DFT results

At the PBEsol ΔSCF on r2SCAN+rVV10 geometries level, a surface Ru atom (bonded to 6 Al and 4 Ru, and to Ru of the adsorbate; level with the adsorbate-free surface's top heavy atom) beside intact adsorbed RuCp2 on clean RuAl(110) slab (coverage = 1.00/nm2) (remark: its lab check passed, but had no case like this; partly dissociated, with a bond stretched by over 18%; at best metastable, as a reacted form is lower) shows a ruthenium 3d5/2 core-electron binding energy shift (ΔCEBE) from the same level in the substrate of 0.18 eV.

According to hybrid DFT (HSE06), the complex formed by a Sn-for-Si substitution and a Hf-for-Si substitution in alpha-quartz SiO2 in P3221 (charge +1, spin 1/2, about C1 symmetry, nucleus: Si with 4 O at 1.60 to 1.62 Å, 4.67 Å from the atom with the most spin) (remark: the isotropic part lacks core polarization) has a ²⁹Si A-tensor principal component of least magnitude of 0.38 MHz, a ²⁹Si principal hyperfine coupling constant (intermediate in magnitude) of 0.73 MHz and a ²⁹Si HF tensor principal value Aii (largest in magnitude) of 0.75 MHz.

According to DFT (r2SCAN), an In atom (bonded to 5 O; 3.17 Å from the defect) at interstitial H (charge -1; as a hydroxyl; nearest metals Zn at 2.6 Å, In at 2.9 Å, In at 2.9 Å, Ga at 3.0 Å and In at 3.1 Å) in amorphous In-Ga-Zn-O (In:Ga:Zn = 3:1:1) (remark: not checked against measurements; a learned potential made the glass; it may ionize in a larger cell; metals trap two of the electrons, and in HSE06 such forms are almost never as stable as charge +1; without the cell's charged background, about 0.2 eV higher per unit of positive charge; with the core hole its sign may differ) has an initial-state In 1s core-level binding energy shift relative to the In average in the defect-free film of -0.12 eV and an initial-state contribution to the In 1s binding energy shift, referenced to the same atom with no defect present of -0.01 eV.

At the r2SCAN with a full core hole level, an O atom (neighbours Ga at 1.82 Å (which has 4 O), Ga at 1.87 Å (4 O), Ga at 1.99 Å (5 O)) in amorphous In-Ga-Zn-O (In:Ga:Zn = 1:4:1) (pristine structure from quench run 1, 1 eV line broadening, absolute energy scale set by the measured peak of ZnO) (remark: such values missed their lab check; a learned potential made the glass) shows an E_onset (O K-edge, σ = 0.25 Mb) of 532.79 eV, a spectral centroid Ec of the oxygen K-edge absorption in the range 528 to 548 eV of 538.93 eV, a location of the 1st of 2 maxima in the O K-edge absorption cross-section of 535.1 eV and an O K-edge XAS peak position (peak 2 of 2) of 539.6 eV.

At the r2SCAN+rVV10 level, a 2-atom Ir nucleus on F-covered α-Al2O3(0001) with an areal density of 15.3 bridging F atoms per nm² (lowest-energy structure found, unreacted with the surface) (remark: this method missed its lab check) shows a binding energy per atom relative to isolated adatoms (positive = bound) of 2.03 eV, a ΔE for detaching one adatom to infinite separation on the surface of 4.06 eV, a formation energy per metal atom (reference: bulk metal) of 5.29 eV and a mean adsorption energy per atom relative to free atoms (positive = exothermic) of 2.29 eV.

According to optB88-vdW on rev-vdW-DF2 geometries, an ordered monolayer of the amine C4H11N (R-NH2 → RNH2*, R = butyl) on pristine Ni(111) (4.81 molecules/nm², 1 per cell) (remark: not checked against measurements) has a per-molecule reaction energy ΔEr (from the uncoated surface and gaseous reactant, ΔEr < 0 favorable) of -1.23 eV.

According to r2SCAN+rVV10 on r2SCAN geometries, (10-10) cleavage through a layer of substitutional Ca on Al sites in hexagonal AlN in P63mc (hexagonal wurtzite, calcium sheet concentration 1.62 atoms per nm² or 1 for every 4 primitive 2D cells, uncharged cell, split between atomic planes spaced 1.79 Å, each surface exposing both Al and N) (remark: not checked against measurements) has a change in rigid work of separation per Ca atom relative to the pure crystal of -2.33 eV, a critical stress σc for rigid cleavage, estimated at the r²SCAN peak-stress opening of 41.3 GPa and a relative change in cohesive strength vs. the pure crystal (estimated at the r2SCAN peak-stress separation) of -9.0 %.

At the r2SCAN+rVV10 level, the reaction Si-Si + H2 → Si-H + H-Si of one molecule with one Si-Si bond in Si-rich a-SiN:H with 13 at.% H (Si52N56H16 model) (at one 2.26 Å bond picked for a low transition state, with the attacked Si bonded to 3 N and 1 Si, and the leaving Si to 3 N and 1 Si at angles of 96°, 109° and 122° to the bond, with the molecule beside it, before it reacts) (remark: the glass is a bond-switching model) shows a distance between the attacked and leaving Si atoms of 2.26 Å, a Si–H attack distance (target atom to the attacking atom of the molecule) of 3.41 Å, a H(attacking)–H(transferred) distance of 0.75 Å and a d(Si_leaving–H_transferred) of 6.19 Å.

According to LC-ωPBE-D3(BJ)/SMD//B3LYP-D4 with no outer waters, the aqueous conversion of [Sn(C3H3O4)(H2O)3]⁺ (distorted seesaw, singlet, ligand bound by 1 carboxyl O, protonated at carboxyl O) to [Sn(C3H3O4)(H2O)4]⁺ (square pyramidal, singlet, ligand bound by 1 carboxyl O, protonated at carboxyl O) (balanced by liquid water; ligand, in any protonation state: malonate) (remark: not checked against measurements) has a standard free energy change ΔG° at 25 °C of 7.1 kJ/mol.

According to rev-vdW-DF2, Hf(CH3)(ads) → Hf(CH2)(ads) + H(ads) on HfN(100) with mixed Hf/N termination (remark: this method missed its lab check; the barrier may be too low, as DFT didn't follow the whole path) has an activation energy (Ea) relative to the adsorbed reactant state of 0.56 eV.

According to hybrid DFT (HSE06), a C₃≡Si• defect near the nitrided SiO2/4H-SiC interface on the (0001) and (000-1) faces (0.7 Å into the 4H-SiC from interface 1, the Si face, (0001), of 4H-SiC against nitrided SiO2, total charge 0, reaction: Si-H + HF → Si-F + H2) (remark: one path at one site in one model; not checked against measurements) has a forward activation energy of 1.76 eV.

At the RPBE//rev-vdW-DF2 level, the reaction Ru(CH2CHCHCH2)(PhEt)* → Ru(CH2CHCHCH)(PhEt)* + H* on Ru(0001) precovered with 7.5 H per nm² (1.59 nm² cell, PhEt: ethylbenzene) (remark: the barrier may be far too high, as the path may not begin at the reactant's lowest pose) shows an ETS relative to the gas-phase reactant of 0.54 eV and a ΔETS relative to the clean surface (gas-phase reference for both) of 0.69 eV.

According to r2SCAN+rVV10, the removal of one surface atom as GeCl2(g) on Ge(100) 2×1 with both atoms of every dimer bearing one H, after 2.3 HCl per nm² have adsorbed (1.28 nm^2 surface supercell) (remark: not checked against measurements; a rebuilt layer, which a real surface needn't reach; an upper bound) has a minimum removal energy over the sites sampled, any ligands coming from the surface of 2.75 eV.

At the hybrid DFT (HSE06) level, the complex formed by an O interstitial defect and a Sc-for-Si substitution in 4H-SiC in P63mc (4H polytype, charge 0, spin 1/2, on the quasi-cubic site of Si, about Cs symmetry, nucleus: Si with 1 O at 1.66 Å and 3 C at 1.84 to 1.86 Å, 2.66 Å from the atom with the most spin) shows a Voronoi spin population of the atom of 0.013 electrons, an atomic s spin population ρs (PAW sphere) of 0.004 electrons, a Np↑ − Np↓ in the atom's PAW sphere of 0.011 electrons and a d-projected spin magnetization within the atom's PAW sphere of 0.003 electrons.

According to rev-vdW-DF2, Ir(MeCp)(chd) adsorbed on Ir(100) (chd: 1,3-cyclohexadiene) (remark: this method missed its lab check on binding energies; an adsorbate's ring lies on the surface, and has nearly left its metal) has a harmonic-oscillator adsorption free energy at 10 Pa, 200 °C of -3.08 eV, a harmonic-oscillator adsorption free energy at 10 Pa, 300 °C of -2.76 eV and a harmonic-oscillator adsorption free energy at 10 Pa, 400 °C of -2.44 eV.

According to HSE06 on r2SCAN geometries, an In atom (bonded to 6 O at 2.09 to 2.36 Å) (the lower in coupling of 2 such) in In2O3 in the amorphous state (pristine, quenched model 5) (remark: such values missed their lab check, which had only other elements; a learned potential made the glass) has a ¹¹⁵In NQCC (C_Q) of -165 MHz.

According to r2SCAN + one-dimensional multiphonon theory with HSE06 coupling, a Sc-for-La substitution in A-La2O3 (overall spin moment 1 μB when the defect charge is +1, 0 μB when it is 0) (remark: one charge would lose its carrier to a band; the host also self-traps holes; from an extrapolated curve; such values missed their lab check badly, and real capture can be far faster) has a hole capture cross section by direct multiphonon emission at 300 K for the defect in charge state 0 of 6.9e-18 cm².

According to PBEsol ΔSCF on r2SCAN+rVV10 geometries, an O atom (in C6H5CoO; bonded to C) of the adsorbed product of the step CoCp(CO)2 → Co(C5H5)(CO)* + CO* on bare Cu(111) (coverage 1.14 per nm²) (remark: its lab check passed, but had no case like this; not fully relaxed in its magnetic state; the product may have lower forms) has a BE(O 1s) relative to the Fermi edge with single-line experimental calibration of 531.62 eV.

At the DD-RSH-CAM level, a Cu interstitial defect in rhombohedral LiNbO3 in R3c (remark: a lower state may be missing; less sure for a partly filled d or f shell; the guest may have taken a host atom's site; this method missed its lab check) shows a charge-state transition level (+/0) under the CBM of 0.94 eV.

At the PBEsol on HSE06 geometries level, Co on Ti's site in tetragonal SrTiO3 in I4/mcm (charge -2, spin 3/2, about Ci symmetry, nucleus: Ti with 6 O at 1.81 to 2.05 Å, 3.86 Å from the atom with the most spin, mean of 4 alike) (remark: hardly checked against measurements for such a metal; some of the distortion may be the host's own) shows an isotropic hyperfine parameter a for ⁴⁷Ti of -1.91 MHz and an A_dip(⁴⁷Ti) (A∥ = A_iso + 2A_dip) of -0.30 MHz.

According to DD-PBE0 on HSE06 geometries, the complex formed by a F interstitial defect and a Ca-for-Ga substitution in GaN (charge -1, spin 1/2, about C1 symmetry, nucleus: Ca with 1 F at 2.19 Å and 4 N at 2.22 to 2.40 Å, part of the defect, 2.4 Å from the atom with the most spin) (remark: the isotropic part lacks core polarization) has an isotropic ⁴³Ca hyperfine coupling a of -6.40 MHz and an anisotropic ⁴³Ca hyperfine constant b (A∥ = a + 2b) of -3.96 MHz.

At the B2GP-PLYP-D3(BJ)//ωB97X-D3(BJ) level, the gas-phase dissociation CoCp(NMe3) → CoCp + NMe3 (remark: not checked against measurements) shows a D_0 of 1.52 eV.

At the PBEsol ΔSCF on r2SCAN+rVV10 geometries level, an O atom (bonded to H and C, and to Zn of the surface; donating an H bond to O) of intact adsorbed EtOH on fluorinated ZnO(10-10) (wurtzite) with F at 11.9 per nm² (coverage = 0.75/nm2) (remark: its lab check passed, but had no case like this; the surface is metastable, as it has a lower form) shows an O 1s binding energy (referenced to the vacuum level of the adsorbate-free surface, calibrated to one measured line) of 538.72 eV and an oxygen 1s core-electron binding energy shift (ΔCEBE) from the same level in the substrate of 1.53 eV.

At the hybrid DFT (HSE06) level, the complex formed by a Ge-for-Si substitution and a C-for-N substitution in β-Si3N4 in P63/m (lowest formation energy configuration for each q) (remark: its two charges lie on unlike sites or axes; not checked against measurements) shows a charge-state transition level (0/-) referenced to the VBM of 2.04 eV, a linear pressure coefficient of ε(0/-1) − E_VBM of -2 meV/GPa and a ∂(E_CBM − ε(0/-1))/∂P of 16 meV/GPa.

According to TASK, a vacant oxygen site near the boundary between amorphous Al2O3 and the (-201) face of β-phase Ga2O3 (d = 1.1 Å from interface 1 into a-Al2O3, local coordination 3 × Al) (remark: one site in one model; a metastable level in HSE06; not converged with the cell's size; a lower structure may be missing; the same calculation in HSE06 missed its lab check) has a charge transition level (CTL) +2/+1 with the β-Ga2O3 VBM set to zero of 3.33 eV.

At the ωB97M-V/SMD//B3LYP-D4 level, the aqueous cleavage of the Si-N bond of Si(OPO(OH)2)(OH)2-NHSiH3 (a cluster model of nitride in phosphoric acid) by HF with H3PO4 (3 extra explicit H2O, [preassociated etchant] = 1 M, associative mechanism) (remark: this method missed its lab check) shows a relative Gibbs energy of intermediate 3 (adduct, 25 °C, separated reactants = 0) of -42.1 kJ/mol, a G(TS4) − G(separated reactants) for Si-N cleavage at 25 °C of -10.7 kJ/mol and a ΔG of the product complex vs. separated reactants (25 °C) of -86.7 kJ/mol.

According to RPBE, interfacial diffusion of Sn at the Rh(111)/α-quartz SiO2(0001) coincidence interface with O termination (coincidence-site match of 13:4 surface cells, θ = 13.9°, SiO2 strain -1.5%, -1.5%) (remark: the same calculation in r2SCAN missed its lab check; an idealized interface; metastable, as the host can rebuild around the defect) has an energy of the segregated solute minus that at its most stable site in bulk Rh of -0.89 eV.

At the hybrid DFT (HSE06) level, Ag on Al's site in YAl3N4 in Cm (an ordered alloy, on the 2a site with 4 N neighbours at a mean 1.96 Å) shows a d_min(Ag–N), q = +4 of 2.18 Å, an off-centre displacement of the Ag atom at charge +4 of 1.04 Å, a d_min(Ag–N), q = +3 of 2.19 Å, an off-centre displacement of the Ag atom at charge +3 of 0.96 Å, a d_min(Ag–N), q = 0 of 2.27 Å and an off-centre displacement of the Ag atom at charge 0 of 0.18 Å.

According to optB86b-vdW on r2SCAN geometries, Zn on Hf's site in HfC in Fm-3m (remark: not checked against measurements) has a dissolution energy of Zn with elemental bulk Zn and Hf as reference states of 6.54 eV.

At the HISS level, a Si dangling bond (backed by two O and one Si) with added Br near the interface of SiO2 on Si(110) (1.4 Å deep in a-SiO2, measured from interface 1) (remark: one site in one model; the site was built around H, so may be tight; a lower structure may be missing; not checked against measurements) shows a passivation reaction energy referenced to molecular Br2 (EF at Si mid-gap, negative = exothermic) of -2.10 eV and an energy of the passivation reaction consuming HBr and liberating 1/2 H2, for a Fermi level in the middle of the Si gap (negative values exothermic) of -1.53 eV.

According to B3LYP-D4/C-PCM, the second transition state in the aqueous cleavage of the Ge-Ge bond of Ge(OGeH3)3-GeH3 (a cluster model of germanium under its native oxide) by HF (3 further explicit waters, etchant at 1 mol/L, associative path; at this point: Ge-Ge breaks) has a Ge–Ge distance to the leaving group of 3.401 Å and a magnitude of the imaginary frequency ν‡ of 73 cm^-1.

At the PBEsol ΔSCF on r2SCAN+rVV10 geometries level, a C atom (bonded to 2 H and 2 C; one of 2 alike) of intact adsorbed BuPO3H2 on hydroxyl-covered monoclinic ZrO2(-111) with a bridging OH density of 4.5 × 10¹⁴ cm⁻² (coverage = 0.75/nm2) (remark: not checked against measurements; at best metastable, as a reacted form is lower) shows a core-level C 1s binding-energy shift (relative to C bonded to 2 H and 2 C in gaseous BuPO3H2, a mean over 2 such atoms) of -0.66 eV.